First-principles data

SOCl₂·H₂O (P2₁) / r²SCAN+D4 / net magnetization: 0.00 Bohr magnetons per atom
aluminum phosphide (AlP) (Aem2) / HSE06 hybrid DFT / net magnetization: 0.00 Bohr magnetons per atom